HSE predicts that the (11-20) surface of MgCd2HgTe4 [P3m1] (4.6 Å film) has an ionization potential of 6.0 eV.

r²SCAN+D4 gives the (100) surface of CdZn2SeTe2 [I-4m2] (10.7 Å film) an ionization potential of 5.4 eV.

LDA predicts that a two-dimensional crystal of ordered Zr₀.₅Ti₀.₅S₂ [P2/m] (2 ML) has an ionization potential of 6.3 eV.

HSE predicts that the (11-20) surface of MgCdS2 [R3m] (4.1 Å film) has an ionization potential of 6.9 eV.

LDA gives a thin film exposing the (100) face of BeCN₂ (film thickness ~9 Å, plane indexed on the ordered lattice, Si replacing the outermost C atoms) an ionization potential of 5.3 eV.

r²SCAN gives the (100) surface of DyRuAsO [P4/nmm] (4.0 Å film) an ionization potential of 4.3 eV.

TASK gives the (010) laurionite-type BaHOCl surface (d_slab = 4.8 Å) an ionization potential of 6.2 eV.

r²SCAN+rVV10 gives the (010) CuPS surface [Pnma] (d_slab = 7.1 Å) an ionization potential of 5.4 eV.

PBEsol+D3(BJ) predicts that the (010) surface of NaCdAs [Pnma] (8.9 Å film) has an ionization potential of 3.9 eV.

sX-LDA predicts that the (001) Pb₃S₂Br₂ surface [C2/m] (d_slab = 7.6 Å) has an ionization potential of 6.1 eV.

HSE03 predicts that the (001) ordered PbS₀.₅Se₀.₅ surface [P4/nmm] (d_slab = 12.3 Å) has an ionization potential of 4.6 eV.

rVV10 gives a sheet of ZrPtSe4 [C2/m] (2 layers) an ionization potential of 5.4 eV.